Computed values

ωB97X-D3(BJ) gives gaseous CH3Si(CH3)2SiHF2 a dipole moment μ of 2.84 D.

ωB97X-D3(BJ) gives gaseous NiH2(tmeda) (tmeda: tetramethylethylenediamine) a dipole moment μ of 6.79 D.